Computed values

crystal & symmetry & theory & shear modulus [GPa] & Young's modulus (Y) [GPa] \\
\hline
CaCo2P2 & I4/mmm & DFT (r2SCAN) & 87 & 203 \\
Hf2Sb2H & C2/m & DFT (r2SCAN) & 67 & 166 \\
K2O3Se & #147 & r2SCAN+rVV10 & 14 & 37 \\
Fe2Co3Ge & Immm & DFT (r2SCAN) & 106 & 271 \\
intermetallic Pt2InSn2 & #194 & DFT (r2SCAN) & 39 & 105 \\
Cd2MgSSe2 & #36 & DFT (r2SCAN) & 16 & 45 \\
barium germanide (BaGe3) & #194 & DFT (r2SCAN) & 19 & 48 \\
strontium copper zirconium sulfide (Sr2Cu2ZrS5) & #12 & DFT (r2SCAN) & 34 & 87 \\
As3Sc4Te & #65 & DFT (r2SCAN) & 58 & 142 \\
zirconium titanium nitride (Zr5TiN6) & #193 & DFT (r2SCAN) & 174 & 428 \\
B4C4Nb7 & #71 & DFT (r2SCAN) & 201 & 490 \\
ruthenium iridium oxide (Ru2IrO6) & #150 & DFT (r2SCAN) & 87 & 235 \\
Fe3Ir2 & I4/mmm & DFT (r2SCAN) & 108 & 279 \\
zirconium zinc nitride (Zr2ZnN) & #194 & DFT (r2SCAN) & 80 & 201 \\
Zr2MoIn & Fm-3m & DFT (r2SCAN) & 37 & 101 \\
sodium zinc sulfide (Na2ZnS2) & #72 & r2SCAN+rVV10 & 16 & 43 \\
AsHf3N & #63 & DFT (r2SCAN) & 104 & 262 \\
Br4ClK5 & #166 & r2SCAN+rVV10 & 10 & 24 \\
H-type La2O7Si2 & - & DFT (r2SCAN) & 46 & 117 \\
magnesium cadmium sulfide (MgCdS2) & #26 & r2SCAN+rVV10 & 18 & 49 \\
cesium iridium oxide (CsIr2O6) & #227 & DFT (r2SCAN) & 82 & 205 \\
Co7ZnSi16 & Fm-3m & DFT (r2SCAN) & 84 & 219 \\
Ca2ZnO3 & C2/c & DFT (r2SCAN) & 47 & 122 \\
Sm2GeB2O8 & Pbcn & DFT (r2SCAN) & 77 & 197 \\
intermetallic HfNi3 & #59 & r2SCAN+rVV10 & 78 & 208 \\
sodium gadolinium iodide (Na3GdI6) & #5 & DFT (r2SCAN) & 6 & 16 \\
Mg2O5Te & #63 & r2SCAN+rVV10 & 67 & 173 \\
YMnW2O8 & P-1 & r2SCAN+U & 52 & 139 \\
Sc4ZrN4 & R-3m & DFT (r2SCAN) & 93 & 235 \\
BaGa2B2O7 & Cmcm & r2SCAN+rVV10 & 35 & 93 \\
As2InTe & #123 & r2SCAN+rVV10 & 36 & 92 \\
iron copper germanide (Fe47CuGe16) & #139 & DFT (r2SCAN) & 75 & 195 \\